Crystal, Symmetry, Case, Method, Remark, Result
Fr4AgBr3, Cmmm, -, DFT (r2SCAN), -, formation energy from the elements -1.48 eV per atom
rhombohedral Sn3Bi2P6, #160, -, MGGAC, -, calculated bandgap energy 0.00 eV
monoclinic Ni2PdCoSi4, #6, -3% (001) biaxial strain, GFN1-xTB (tight binding), doubtful: it relaxed to a cell whose proportions differ from the given one's by over 8%, V/N 13.5 Å³ per atom
TaNbW2, Pmmm, -, SG4, -, V/N 16.5 Å³ per atom
AgI3, R-3m, at 6 GPa, DFT (r2SCAN), -, lattice parameter a 4.069 Å; density ρ 6.229 g/cm³; avg. NN distance rNN 2.873 Å; shortest center-to-vertex distance in the I coordination polyhedron 2.870 Å; d_max from I to its first coordination shell 2.884 Å; relative change in volume ΔV/V0 -18.08 %
orthorhombic Al2Mg3Co6Si, #71, -, HSEsol, -, D(E) averaged from about 0.4 eV below to about 0.4 eV above EF 0.202 states/eV per atom
monoclinic Pd4ZrHf3Ge4, #6, -, PET-OMat-S (machine-learned potential), -, V/N 17.1 Å³ per atom
tetragonal CdBeGe2As4, #82, -, DFT (r2SCAN), -, V/N 22.5 Å³ per atom